Simulation summary

Compound & System & Theory & Remark & Infrared intensity (per cell, field normal to the surface) [km/mol] \\
\hline
α-cristobalite SiO2(101) with 4.9 single silanols per nm² & band of the antisymmetric Si-O stretch of O bonded to two Si and Y (one mode per cell) at the reacting site before the step Y-O-H* + HfCl4 → Y-O-HfCl3* + HCl (earlier: YCp3 binds at O-H and loses Cp as CpH, then H2O replaces the grafted group's Cp with OH, releasing CpH (twice)), 1.6 nm² cell & r2SCAN+rVV10 & not checked against measurements; one OH had gained or lost an atom beforehand, which the equation doesn't show; noisy force constants & 2.4 \\